Computed values

According to DFT (PBEsol), Hf₂CN (space group R3̄m) has an atomic volume of 11.8 Å^3/atom.